DFT results

| Compound | System | Functional | Remark | Result |
|---|---|---|---|---|
| reaction Ru(acac)2* → Ru(acac)* + acac* on Al-terminated RuAl(100) | acac: acetylacetonate | rev-vdW-DF2 | this method missed its lab check | barrier height from the adsorbed reactant to the transition state 0.88 eV |
| TiF<sub>2</sub>(a) → TiF(a) + F(a) on Ti<sub>5</sub>Si<sub>3</sub>(0001)-Si/Ti | - | optB88-vdW//rev-vdW-DF2 | the same calculation in rev-vdW-DF2 missed its lab check; the program warned about an electronic state; its magnetic state may differ from rev-vdW-DF2's | barrier height from the adsorbed reactant to the transition state 0.70 eV |
| transfer of one chlorine atom from adsorbed Al(CH<sub>3</sub>CH(CH<sub>2</sub>)CH<sub>3</sub>)Cl<sub>2</sub> to the Al/Ir-terminated IrAl(110) surface leaving adsorbed Al(CH<sub>3</sub>CH(CH<sub>2</sub>)CH<sub>3</sub>)Cl | - | r2SCAN+rVV10//rev-vdW-DF2 | the same calculation in rev-vdW-DF2 missed its lab check; the saddle has no imaginary mode on a rigid slab | barrier height from the adsorbed reactant to the transition state 0.21 eV; transition-state level on the energy profile, with the gas-phase reactant as zero -2.19 eV |
| the reaction cyclo[CH2CH2CH2CHCH2CH2CHCH]* → cod* + H* on Rh(111) | cod: 1,5-cyclooctadiene | rev-vdW-DF2 | this method missed its lab check | barrier height from the adsorbed reactant to the transition state 0.46 eV |